Relaxed structures from a DFT study of the N-terminated rock-salt TaN(111) / MnP-type NiSi(010) junction

They can include metastable forms and reference structures, such as a clean host or a free molecule. Learned potentials proposed many of the starting structures, and made any amorphous part.

The stack (N40Ni41Si41Ta40), relaxed in r2SCAN under constraints:
162
Lattice="5.4775 0 0 0 15.4389 0 0 0 34" pbc="T T F"
Ta 3.526 0 6.5
Ta 0.788 1.544 6.5
Ta 3.526 3.088 6.5
Ta 0.788 4.632 6.5
Ta 3.526 6.176 6.5
Ta 0.788 7.719 6.5
Ta 3.526 9.263 6.5
Ta 0.788 10.807 6.5
Ta 3.526 12.351 6.5
Ta 0.788 13.895 6.5
N 1.716 0 7.76
N 4.455 1.544 7.76
N 1.716 3.088 7.76
N 4.455 4.632 7.76
N 1.716 6.176 7.76
N 4.455 7.719 7.76
N 1.716 9.263 7.76
N 4.455 10.807 7.76
N 1.716 12.351 7.76
N 4.455 13.895 7.76
Ta 5.384 0 9.019
Ta 2.645 1.544 9.019
Ta 5.384 3.088 9.019
Ta 2.645 4.632 9.019
Ta 5.384 6.176 9.019
Ta 2.645 7.719 9.019
Ta 5.384 9.263 9.019
Ta 2.645 10.807 9.019
Ta 5.384 12.351 9.019
Ta 2.645 13.895 9.019
N 3.573 0 10.279
N 0.835 1.544 10.279
N 3.573 3.088 10.279
N 0.835 4.632 10.279
N 3.573 6.176 10.279
N 0.835 7.719 10.279
N 3.573 9.263 10.279
N 0.835 10.807 10.279
N 3.573 12.351 10.279
N 0.835 13.895 10.279
Ta 1.763 0 11.539
Ta 4.502 1.544 11.539
Ta 1.763 3.088 11.539
Ta 4.502 4.632 11.539
Ta 1.763 6.176 11.539
Ta 4.502 7.719 11.539
Ta 1.763 9.263 11.539
Ta 4.502 10.807 11.539
Ta 1.763 12.351 11.539
Ta 4.502 13.895 11.539
N 5.431 0 12.799
N 2.692 1.544 12.799
N 5.431 3.088 12.799
N 2.692 4.632 12.799
N 5.431 6.176 12.799
N 2.692 7.719 12.799
N 5.431 9.263 12.799
N 2.692 10.807 12.799
N 5.431 12.351 12.799
N 2.692 13.895 12.799
Ta 0.864 1.5 14.046
Ta 0.884 4.681 14.029
Ta 3.67 6.21 14.025
Ta 0.849 13.945 14.01
Ta 3.651 15.392 14.013
Ta 0.844 7.645 14.134
Ta 3.54 3.088 14.154
Ta 0.928 10.707 14.169
Ta 3.375 9.304 14.257
Ta 3.409 12.258 14.27
N 4.523 1.555 15.005
N 4.543 4.593 15.033
N 4.493 13.85 15.001
N 4.492 7.736 15.112
N 1.887 0.073 15.202
N 1.69 3.084 15.213
N 1.921 6.064 15.245
N 4.464 10.786 15.157
N 1.667 12.478 15.334
N 1.652 9.151 15.482
Si 2.634 0.252 16.842
Ni 4.796 1.367 16.894
Si 0.959 3.062 16.865
Ni 4.273 4.106 16.882
Si 2.686 5.838 16.866
Ni 4.855 6.897 16.863
Ni 4.885 11.413 16.917
Si 1.022 12.994 16.925
Ni 4.341 14.028 16.912
Si 0.981 8.568 17.011
Ni 1.465 1.452 18.424
Si 3.601 2.418 18.421
Ni 2.177 4.171 18.439
Si 0.014 5.084 18.426
Si 5.476 15.184 18.426
Ni 1.458 6.798 18.506
Si 3.669 12.479 18.492
Ni 2.176 14.213 18.464
Si 3.661 7.609 18.566
Si 5.447 10.082 18.587
Ni 1.471 11.753 18.738
Ni 2.166 9.262 18.824
Si 2.713 0.524 20.123
Ni 4.885 1.428 20.117
Si 0.933 3.128 20.108
Ni 4.235 4.013 20.119
Si 2.711 5.719 20.161
Ni 4.891 6.543 20.234
Si 0.918 13.436 20.218
Ni 4.227 14.269 20.154
Si 0.882 8.234 20.309
Ni 4.247 9.128 20.254
Si 2.794 10.868 20.305
Ni 4.91 11.727 20.322
Ni 1.495 1.52 21.833
Si 3.681 2.386 21.827
Ni 2.159 4.072 21.839
Si 5.447 15.273 21.838
Si 5.451 4.915 21.854
Ni 1.473 6.617 21.893
Si 3.65 7.506 21.897
Ni 2.186 9.22 21.89
Si 0.011 10.101 21.914
Ni 1.484 11.828 21.903
Si 3.646 12.721 21.908
Ni 2.159 14.413 21.879
Si 2.727 0.549 23.552
Ni 4.908 1.425 23.552
Si 0.928 3.122 23.552
Ni 4.223 3.998 23.552
Si 2.727 5.695 23.552
Ni 4.908 6.571 23.552
Si 0.928 8.268 23.552
Ni 4.223 9.144 23.552
Si 2.727 10.842 23.552
Ni 4.908 11.717 23.552
Si 0.928 13.415 23.552
Ni 4.223 14.29 23.552
Ni 1.485 1.507 25.234
Si 3.667 2.382 25.234
Ni 2.17 4.08 25.234
Si 5.465 4.956 25.234
Ni 1.485 6.653 25.234
Si 3.667 7.529 25.234
Ni 2.17 9.226 25.234
Si 5.465 10.102 25.234
Ni 1.485 11.799 25.234
Si 3.667 12.675 25.234
Ni 2.17 14.373 25.234
Si 5.465 15.248 25.234
Si 2.727 0.549 26.916
Ni 4.908 1.425 26.916
Si 0.928 3.122 26.916
Ni 4.223 3.998 26.916
Si 2.727 5.695 26.916
Ni 4.908 6.571 26.916
Si 0.928 8.268 26.916
Ni 4.223 9.144 26.916
Si 2.727 10.842 26.916
Ni 4.908 11.717 26.916
Si 0.928 13.415 26.916
Ni 4.223 14.29 26.916

The stack (N40Ni41Si41Ta40), relaxed in r2SCAN under constraints:
162
Lattice="5.4775 0 0 0 15.4389 0 0 0 34" pbc="T T F"
Ta 3.526 0 6.5
Ta 0.788 1.544 6.5
Ta 3.526 3.088 6.5
Ta 0.788 4.632 6.5
Ta 3.526 6.176 6.5
Ta 0.788 7.719 6.5
Ta 3.526 9.263 6.5
Ta 0.788 10.807 6.5
Ta 3.526 12.351 6.5
Ta 0.788 13.895 6.5
N 1.716 0 7.76
N 4.455 1.544 7.76
N 1.716 3.088 7.76
N 4.455 4.632 7.76
N 1.716 6.176 7.76
N 4.455 7.719 7.76
N 1.716 9.263 7.76
N 4.455 10.807 7.76
N 1.716 12.351 7.76
N 4.455 13.895 7.76
Ta 5.384 0 9.019
Ta 2.645 1.544 9.019
Ta 5.384 3.088 9.019
Ta 2.645 4.632 9.019
Ta 5.384 6.176 9.019
Ta 2.645 7.719 9.019
Ta 5.384 9.263 9.019
Ta 2.645 10.807 9.019
Ta 5.384 12.351 9.019
Ta 2.645 13.895 9.019
N 3.573 0 10.279
N 0.835 1.544 10.279
N 3.573 3.088 10.279
N 0.835 4.632 10.279
N 3.573 6.176 10.279
N 0.835 7.719 10.279
N 3.573 9.263 10.279
N 0.835 10.807 10.279
N 3.573 12.351 10.279
N 0.835 13.895 10.279
Ta 1.763 0 11.539
Ta 4.502 1.544 11.539
Ta 1.763 3.088 11.539
Ta 4.502 4.632 11.539
Ta 1.763 6.176 11.539
Ta 4.502 7.719 11.539
Ta 1.763 9.263 11.539
Ta 4.502 10.807 11.539
Ta 1.763 12.351 11.539
Ta 4.502 13.895 11.539
N 5.431 0 12.799
N 2.692 1.544 12.799
N 5.431 3.088 12.799
N 2.692 4.632 12.799
N 5.431 6.176 12.799
N 2.692 7.719 12.799
N 5.431 9.263 12.799
N 2.692 10.807 12.799
N 5.431 12.351 12.799
N 2.692 13.895 12.799
Ta 0.871 1.496 13.962
Ta 0.861 10.815 13.999
Ta 0.866 13.912 14.011
Ta 3.617 15.424 13.997
Ta 3.758 6.294 14.141
Ta 3.629 9.273 14.085
Ta 3.51 3.068 14.242
Ta 0.925 4.797 14.179
Ta 3.469 12.353 14.188
Ta 1.006 7.535 14.256
N 4.521 1.539 14.999
N 4.56 4.587 15.022
N 4.509 13.891 15.008
N 4.528 10.858 15.09
N 1.691 2.99 15.232
N 4.627 7.79 15.19
N 1.846 15.413 15.182
N 1.841 9.38 15.262
N 1.606 12.376 15.262
N 2.06 6.041 15.447
Si 0.903 2.705 16.833
Ni 4.58 8.944 16.774
Si 2.528 15.346 16.849
Ni 4.216 1.603 16.886
Ni 4.649 4.303 16.939
Si 2.458 9.76 16.893
Ni 4.102 11.537 16.867
Si 0.803 12.546 16.873
Ni 4.686 14.261 16.898
Si 2.672 5.498 17.047
Si 5.351 0.488 18.419
Ni 2.019 1.475 18.412
Si 3.429 13.243 18.394
Ni 1.304 14.184 18.423
Si 3.499 3.164 18.453
Ni 1.326 4.093 18.516
Si 5.227 5.755 18.524
Si 3.451 8.045 18.464
Si 5.283 10.614 18.459
Ni 2.002 11.486 18.452
Ni 1.272 8.965 18.662
Ni 1.893 6.509 18.815
Ni 4.057 1.439 20.121
Si 0.753 2.336 20.127
Ni 4.041 11.704 20.139
Si 0.745 12.562 20.106
Ni 4.707 14.275 20.081
Si 2.538 15.184 20.095
Ni 4.725 4.024 20.211
Ni 4.659 9.163 20.21
Si 2.535 10.01 20.21
Si 2.556 4.854 20.255
Ni 3.999 6.587 20.285
Si 0.62 7.469 20.315
Si 5.259 0.456 21.81
Ni 1.963 1.325 21.827
Si 3.47 3.012 21.844
Ni 1.967 11.655 21.843
Si 3.488 13.344 21.805
Ni 1.301 14.208 21.808
Ni 1.287 3.883 21.881
Si 5.28 5.594 21.897
Ni 1.962 6.482 21.874
Si 3.433 8.208 21.886
Ni 1.261 9.093 21.875
Si 5.255 10.792 21.851
Ni 4.019 1.429 23.529
Si 0.724 2.305 23.529
Ni 4.704 4.002 23.529
Si 2.522 4.878 23.529
Ni 4.019 6.575 23.529
Si 0.724 7.451 23.529
Ni 4.704 9.148 23.529
Si 2.522 10.024 23.529
Ni 4.019 11.722 23.529
Si 0.724 12.597 23.529
Ni 4.704 14.295 23.529
Si 2.522 15.17 23.529
Si 5.261 0.471 25.211
Ni 1.965 1.347 25.211
Si 3.462 3.044 25.211
Ni 1.28 3.92 25.211
Si 5.261 5.618 25.211
Ni 1.965 6.493 25.211
Si 3.462 8.191 25.211
Ni 1.28 9.066 25.211
Si 5.261 10.764 25.211
Ni 1.965 11.639 25.211
Si 3.462 13.337 25.211
Ni 1.28 14.212 25.211
Ni 4.019 1.429 26.893
Si 0.724 2.305 26.893
Ni 4.704 4.002 26.893
Si 2.522 4.878 26.893
Ni 4.019 6.575 26.893
Si 0.724 7.451 26.893
Ni 4.704 9.148 26.893
Si 2.522 10.024 26.893
Ni 4.019 11.722 26.893
Si 0.724 12.597 26.893
Ni 4.704 14.295 26.893
Si 2.522 15.17 26.893

The stack (N40Ni42Si42Ta40), relaxed in r2SCAN under constraints:
164
Lattice="5.4775 0 0 0 15.4389 0 0 0 34" pbc="T T F"
Ta 3.526 0 6.5
Ta 0.788 1.544 6.5
Ta 3.526 3.088 6.5
Ta 0.788 4.632 6.5
Ta 3.526 6.176 6.5
Ta 0.788 7.719 6.5
Ta 3.526 9.263 6.5
Ta 0.788 10.807 6.5
Ta 3.526 12.351 6.5
Ta 0.788 13.895 6.5
N 1.716 0 7.76
N 4.455 1.544 7.76
N 1.716 3.088 7.76
N 4.455 4.632 7.76
N 1.716 6.176 7.76
N 4.455 7.719 7.76
N 1.716 9.263 7.76
N 4.455 10.807 7.76
N 1.716 12.351 7.76
N 4.455 13.895 7.76
Ta 5.384 0 9.019
Ta 2.645 1.544 9.019
Ta 5.384 3.088 9.019
Ta 2.645 4.632 9.019
Ta 5.384 6.176 9.019
Ta 2.645 7.719 9.019
Ta 5.384 9.263 9.019
Ta 2.645 10.807 9.019
Ta 5.384 12.351 9.019
Ta 2.645 13.895 9.019
N 3.573 0 10.279
N 0.835 1.544 10.279
N 3.573 3.088 10.279
N 0.835 4.632 10.279
N 3.573 6.176 10.279
N 0.835 7.719 10.279
N 3.573 9.263 10.279
N 0.835 10.807 10.279
N 3.573 12.351 10.279
N 0.835 13.895 10.279
Ta 1.763 0 11.539
Ta 4.502 1.544 11.539
Ta 1.763 3.088 11.539
Ta 4.502 4.632 11.539
Ta 1.763 6.176 11.539
Ta 4.502 7.719 11.539
Ta 1.763 9.263 11.539
Ta 4.502 10.807 11.539
Ta 1.763 12.351 11.539
Ta 4.502 13.895 11.539
N 5.431 0 12.799
N 2.692 1.544 12.799
N 5.431 3.088 12.799
N 2.692 4.632 12.799
N 5.431 6.176 12.799
N 2.692 7.719 12.799
N 5.431 9.263 12.799
N 2.692 10.807 12.799
N 5.431 12.351 12.799
N 2.692 13.895 12.799
Ta 3.652 0.019 13.955
Ta 3.675 3.101 13.996
Ta 0.847 4.639 14.043
Ta 3.63 9.253 13.956
Ta 0.892 10.733 14.012
Ta 0.827 13.898 13.967
Ta 0.87 7.784 14.071
Ta 3.561 6.177 14.184
Ta 3.5 12.326 14.309
N 4.528 7.738 15.05
N 4.531 10.806 15.015
N 4.536 13.878 15.015
N 4.453 1.513 15.109
N 4.546 4.669 15.151
N 1.906 9.272 15.224
Ta 0.93 1.554 15.29
N 1.688 6.235 15.258
N 1.665 12.285 15.254
N 1.887 15.19 15.303
N 1.979 3.332 15.394
Ni 4.276 5.576 16.929
Si 0.997 6.511 16.911
Ni 4.828 8.197 16.913
Si 2.647 9.289 16.883
Ni 4.312 10.976 16.922
Si 0.952 12.055 16.905
Ni 4.643 13.639 16.929
Si 2.527 14.748 16.967
Ni 4.296 0.75 17.065
Si 2.635 3.845 17.053
Ni 4.832 3.191 17.334
Si 0.838 1.528 17.668
Si 3.657 7.286 18.535
Ni 1.475 8.181 18.499
Si 5.465 9.887 18.481
Ni 2.146 10.858 18.488
Ni 2.181 5.608 18.612
Si 3.681 12.508 18.579
Ni 1.504 13.453 18.578
Si 5.451 4.866 18.697
Si 5.329 14.984 18.685
Si 3.596 2.19 18.819
Ni 1.455 3.184 18.93
Ni 2.218 0.461 18.957
Ni 4.883 8.328 20.249
Si 2.687 9.198 20.211
Ni 4.235 10.867 20.246
Si 0.961 6.661 20.293
Si 0.955 11.735 20.251
Ni 4.893 3.225 20.437
Si 2.786 4.125 20.44
Ni 4.241 5.818 20.378
Ni 4.919 13.409 20.365
Si 2.747 14.215 20.385
Ni 4.21 0.543 20.475
Si 0.833 1.465 20.467
Ni 2.165 0.481 22.026
Ni 1.472 3.109 22.028
Si 0.008 4.837 22.04
Ni 2.177 5.713 22.031
Si 3.679 7.418 21.999
Ni 1.493 8.25 21.982
Si 5.437 9.923 21.973
Ni 2.148 10.771 21.981
Si 3.67 12.442 22.018
Ni 1.491 13.315 22.041
Si 3.635 2.218 22.056
Si 0.013 15.019 22.065
Ni 4.222 0.594 23.698
Si 0.926 1.47 23.698
Ni 4.907 3.167 23.698
Si 2.725 4.043 23.698
Ni 4.222 5.741 23.698
Si 0.926 6.616 23.698
Ni 4.907 8.314 23.698
Si 2.725 9.189 23.698
Ni 4.222 10.887 23.698
Si 0.926 11.762 23.698
Ni 4.907 13.46 23.698
Si 2.725 14.336 23.698
Ni 2.168 0.512 25.381
Si 3.665 2.21 25.381
Ni 1.483 3.085 25.381
Si 5.463 4.783 25.381
Ni 2.168 5.658 25.381
Si 3.665 7.356 25.381
Ni 1.483 8.231 25.381
Si 5.463 9.929 25.381
Ni 2.168 10.805 25.381
Si 3.665 12.502 25.381
Ni 1.483 13.378 25.381
Si 5.463 15.075 25.381
Ni 4.222 0.594 27.063
Si 0.926 1.47 27.063
Ni 4.907 3.167 27.063
Si 2.725 4.043 27.063
Ni 4.222 5.741 27.063
Si 0.926 6.616 27.063
Ni 4.907 8.314 27.063
Si 2.725 9.189 27.063
Ni 4.222 10.887 27.063
Si 0.926 11.762 27.063
Ni 4.907 13.46 27.063
Si 2.725 14.336 27.063

The stack (N40Ni41Si41Ta40), relaxed in r2SCAN under constraints:
162
Lattice="5.4775 0 0 0 15.4389 0 0 0 34" pbc="T T F"
Ta 3.526 0 6.5
Ta 0.788 1.544 6.5
Ta 3.526 3.088 6.5
Ta 0.788 4.632 6.5
Ta 3.526 6.176 6.5
Ta 0.788 7.719 6.5
Ta 3.526 9.263 6.5
Ta 0.788 10.807 6.5
Ta 3.526 12.351 6.5
Ta 0.788 13.895 6.5
N 1.716 0 7.76
N 4.455 1.544 7.76
N 1.716 3.088 7.76
N 4.455 4.632 7.76
N 1.716 6.176 7.76
N 4.455 7.719 7.76
N 1.716 9.263 7.76
N 4.455 10.807 7.76
N 1.716 12.351 7.76
N 4.455 13.895 7.76
Ta 5.384 0 9.019
Ta 2.645 1.544 9.019
Ta 5.384 3.088 9.019
Ta 2.645 4.632 9.019
Ta 5.384 6.176 9.019
Ta 2.645 7.719 9.019
Ta 5.384 9.263 9.019
Ta 2.645 10.807 9.019
Ta 5.384 12.351 9.019
Ta 2.645 13.895 9.019
N 3.573 0 10.279
N 0.835 1.544 10.279
N 3.573 3.088 10.279
N 0.835 4.632 10.279
N 3.573 6.176 10.279
N 0.835 7.719 10.279
N 3.573 9.263 10.279
N 0.835 10.807 10.279
N 3.573 12.351 10.279
N 0.835 13.895 10.279
Ta 1.763 0 11.539
Ta 4.502 1.544 11.539
Ta 1.763 3.088 11.539
Ta 4.502 4.632 11.539
Ta 1.763 6.176 11.539
Ta 4.502 7.719 11.539
Ta 1.763 9.263 11.539
Ta 4.502 10.807 11.539
Ta 1.763 12.351 11.539
Ta 4.502 13.895 11.539
N 5.431 0 12.799
N 2.692 1.544 12.799
N 5.431 3.088 12.799
N 2.692 4.632 12.799
N 5.431 6.176 12.799
N 2.692 7.719 12.799
N 5.431 9.263 12.799
N 2.692 10.807 12.799
N 5.431 12.351 12.799
N 2.692 13.895 12.799
Ta 0.864 1.574 14.045
Ta 3.638 3.092 13.954
Ta 0.865 4.602 14.005
Ta 3.627 12.372 14.026
Ta 0.864 13.897 13.999
Ta 3.537 0.004 14.14
Ta 0.741 7.698 14.182
Ta 3.719 9.246 14.232
Ta 0.798 10.779 14.155
Ta 3.728 6.362 14.399
N 4.521 1.544 15.012
N 4.522 4.607 14.979
N 4.544 13.931 15.078
N 1.666 0.02 15.224
N 1.891 3.037 15.176
N 1.797 5.988 15.183
N 1.743 9.377 15.191
N 4.526 10.861 15.193
N 1.833 12.467 15.238
N 3.59 7.93 15.825
Si 2.169 8.551 16.686
Ni 4.647 12.048 16.716
Si 2.642 2.961 16.824
Si 1.072 5.675 16.786
Ni 5.071 7.349 16.786
Si 0.918 0.153 16.86
Ni 4.815 1.875 16.885
Ni 4.369 4.625 16.875
Si 2.521 12.819 16.856
Ni 4.208 14.586 16.867
Si 3.572 0.846 18.389
Ni 1.453 1.782 18.403
Si 0.054 3.539 18.398
Ni 2.213 4.534 18.392
Si 3.753 6.224 18.402
Si 3.632 11.09 18.425
Si 5.429 13.632 18.422
Ni 2.137 14.527 18.429
Ni 1.54 7.086 18.464
Si 5.403 8.757 18.499
Ni 1.434 11.988 18.636
Ni 2.109 9.503 18.67
Si 0.903 0.153 20.084
Ni 4.875 1.871 20.058
Si 2.714 2.788 20.063
Ni 4.243 4.48 20.094
Si 0.949 5.365 20.103
Ni 4.205 14.728 20.105
Ni 4.929 7.05 20.182
Si 2.74 7.885 20.193
Ni 4.187 9.608 20.228
Si 0.837 10.453 20.234
Ni 4.848 12.166 20.177
Si 2.722 13.024 20.166
Si 3.661 0.93 21.773
Ni 1.478 1.796 21.773
Si 5.445 3.488 21.775
Ni 2.152 4.353 21.798
Si 3.653 6.045 21.808
Ni 1.479 6.918 21.844
Ni 2.152 9.506 21.843
Si 3.622 11.224 21.849
Ni 1.448 12.102 21.824
Si 5.438 13.806 21.809
Ni 2.146 14.675 21.802
Si 5.466 8.625 21.854
Si 0.909 0.182 23.49
Ni 4.889 1.88 23.49
Si 2.707 2.756 23.49
Ni 4.204 4.453 23.49
Si 0.909 5.329 23.49
Ni 4.889 7.026 23.49
Si 2.707 7.902 23.49
Ni 4.204 9.599 23.49
Si 0.909 10.475 23.49
Ni 4.889 12.173 23.49
Si 2.707 13.048 23.49
Ni 4.204 14.746 23.49
Si 3.647 0.922 25.172
Ni 1.465 1.798 25.172
Si 5.446 3.495 25.172
Ni 2.15 4.371 25.172
Si 3.647 6.068 25.172
Ni 1.465 6.944 25.172
Si 5.446 8.642 25.172
Ni 2.15 9.517 25.172
Si 3.647 11.215 25.172
Ni 1.465 12.09 25.172
Si 5.446 13.788 25.172
Ni 2.15 14.663 25.172
Si 0.909 0.182 26.854
Ni 4.889 1.88 26.854
Si 2.707 2.756 26.854
Ni 4.204 4.453 26.854
Si 0.909 5.329 26.854
Ni 4.889 7.026 26.854
Si 2.707 7.902 26.854
Ni 4.204 9.599 26.854
Si 0.909 10.475 26.854
Ni 4.889 12.173 26.854
Si 2.707 13.048 26.854
Ni 4.204 14.746 26.854

The stack (N40Ni41Si41Ta40), relaxed in r2SCAN under constraints:
162
Lattice="5.4775 0 0 0 15.4389 0 0 0 34" pbc="T T F"
Ta 3.526 0 6.5
Ta 0.788 1.544 6.5
Ta 3.526 3.088 6.5
Ta 0.788 4.632 6.5
Ta 3.526 6.176 6.5
Ta 0.788 7.719 6.5
Ta 3.526 9.263 6.5
Ta 0.788 10.807 6.5
Ta 3.526 12.351 6.5
Ta 0.788 13.895 6.5
N 1.716 0 7.76
N 4.455 1.544 7.76
N 1.716 3.088 7.76
N 4.455 4.632 7.76
N 1.716 6.176 7.76
N 4.455 7.719 7.76
N 1.716 9.263 7.76
N 4.455 10.807 7.76
N 1.716 12.351 7.76
N 4.455 13.895 7.76
Ta 5.384 0 9.019
Ta 2.645 1.544 9.019
Ta 5.384 3.088 9.019
Ta 2.645 4.632 9.019
Ta 5.384 6.176 9.019
Ta 2.645 7.719 9.019
Ta 5.384 9.263 9.019
Ta 2.645 10.807 9.019
Ta 5.384 12.351 9.019
Ta 2.645 13.895 9.019
N 3.573 0 10.279
N 0.835 1.544 10.279
N 3.573 3.088 10.279
N 0.835 4.632 10.279
N 3.573 6.176 10.279
N 0.835 7.719 10.279
N 3.573 9.263 10.279
N 0.835 10.807 10.279
N 3.573 12.351 10.279
N 0.835 13.895 10.279
Ta 1.763 0 11.539
Ta 4.502 1.544 11.539
Ta 1.763 3.088 11.539
Ta 4.502 4.632 11.539
Ta 1.763 6.176 11.539
Ta 4.502 7.719 11.539
Ta 1.763 9.263 11.539
Ta 4.502 10.807 11.539
Ta 1.763 12.351 11.539
Ta 4.502 13.895 11.539
N 5.431 0 12.799
N 2.692 1.544 12.799
N 5.431 3.088 12.799
N 2.692 4.632 12.799
N 5.431 6.176 12.799
N 2.692 7.719 12.799
N 5.431 9.263 12.799
N 2.692 10.807 12.799
N 5.431 12.351 12.799
N 2.692 13.895 12.799
Ta 0.875 1.581 14.011
Ta 3.627 3.074 13.976
Ta 0.863 4.594 14.019
Ta 0.838 7.75 13.984
Ta 3.675 9.301 13.971
Ta 3.634 12.282 14.032
Ta 0.883 13.773 14.061
Ta 3.502 6.188 14.256
Ta 3.495 15.422 14.285
N 4.52 1.551 15.016
N 4.519 4.633 15.001
N 4.525 7.7 15.073
N 4.608 10.763 15.113
N 4.52 13.86 15.063
N 1.868 3.139 15.192
N 1.647 6.16 15.242
N 1.837 12.396 15.164
N 1.662 0.049 15.296
N 1.912 9.09 15.33
Ta 0.93 10.822 15.818
Ni 4.429 14.69 16.73
Si 2.571 3.288 16.844
Ni 4.288 1.693 16.923
Ni 4.723 4.379 16.909
Si 0.914 6.043 16.895
Ni 4.232 7.039 16.896
Si 0.96 0.347 16.955
Si 2.542 8.682 16.973
Ni 4.614 9.549 17.245
Si 5.421 11.465 18.101
Si 5.354 13.702 18.437
Ni 2.058 1.84 18.474
Si 5.38 2.785 18.505
Ni 1.435 4.438 18.474
Si 3.605 5.384 18.521
Si 3.684 0.192 18.618
Ni 2.105 7.053 18.553
Si 5.396 7.858 18.592
Ni 1.274 9.66 18.606
Si 3.313 10.507 18.744
Ni 1.977 12.304 18.883
Ni 1.611 14.875 18.92
Si 2.643 3.51 20.21
Ni 4.835 4.387 20.245
Si 0.878 6.064 20.238
Ni 4.251 12.11 20.175
Si 0.914 1.063 20.318
Ni 4.195 1.859 20.276
Ni 4.158 6.939 20.296
Si 2.628 8.634 20.281
Ni 4.804 9.506 20.308
Si 2.84 13.846 20.394
Ni 4.936 14.77 20.438
Si 0.872 11.174 20.451
Si 3.624 0.282 22.019
Ni 2.135 1.975 22.002
Si 5.418 2.82 21.97
Ni 1.453 4.507 21.952
Si 3.629 5.343 21.962
Ni 2.113 7.048 21.959
Si 5.408 7.903 21.965
Ni 1.436 9.595 22.005
Si 3.642 10.519 21.974
Ni 2.164 12.212 21.989
Si 5.441 13.084 21.958
Ni 1.487 14.81 21.989
Si 0.9 0.962 23.66
Ni 4.196 1.838 23.66
Si 2.699 3.535 23.66
Ni 4.881 4.411 23.66
Si 0.9 6.108 23.66
Ni 4.196 6.984 23.66
Si 2.699 8.681 23.66
Ni 4.881 9.557 23.66
Si 0.9 11.255 23.66
Ni 4.196 12.13 23.66
Si 2.699 13.828 23.66
Ni 4.881 14.703 23.66
Si 3.639 0.222 25.342
Ni 2.142 1.92 25.342
Si 5.438 2.795 25.342
Ni 1.457 4.493 25.342
Si 3.639 5.369 25.342
Ni 2.142 7.066 25.342
Si 5.438 7.942 25.342
Ni 1.457 9.639 25.342
Si 3.639 10.515 25.342
Ni 2.142 12.212 25.342
Si 5.438 13.088 25.342
Ni 1.457 14.786 25.342
Si 0.9 0.962 27.024
Ni 4.196 1.838 27.024
Si 2.699 3.535 27.024
Ni 4.881 4.411 27.024
Si 0.9 6.108 27.024
Ni 4.196 6.984 27.024
Si 2.699 8.681 27.024
Ni 4.881 9.557 27.024
Si 0.9 11.255 27.024
Ni 4.196 12.13 27.024
Si 2.699 13.828 27.024
Ni 4.881 14.703 27.024
